First-principles data

Compound & Case & Theory & Mean bond distance of the stretching bonds [Å] \\
\hline
α-cristobalite SiO2(101) with a single-silanol density of 4.9 nm⁻² & band of the Hf-O stretch of OH bonded to Hf (mixed with the bend of OH bonded to Hf; the lower in wavenumber of 2 such; 2 modes per cell) at the reacting site before the step Hf-O-H* + ZrCl4 → Hf-O-ZrCl3* + HCl (earlier: HfCl4 binds at O-H and loses Cl as HCl, then H2O replaces the grafted group's Cl with OH, releasing HCl (three times)), computational cell 1.6 nm² in area & rev-vdW-DF2 & 2.028 \\